Simulation summary

Q: What does HSE06 on r²SCAN geometries give for an O atom (bonded to 3 In and 1 Ga; to 3 In without the defect; 3.69 Å from the defect) at interstitial H (charge -1; as a hydroxyl; nearest metals In at 2.6 Å, Zn at 2.6 Å, Ga at 3.0 Å, Ga at 3.0 Å and Ga at 3.1 Å) in underdense amorphous InGaZnO4 of density 5.24 g/cm³ (remark: such values missed their lab check; a learned potential made the glass; metals trap two of the electrons, and in HSE06 such forms are almost never as stable as charge +1)?
A: The ¹⁷O C_Q is 2.35 MHz.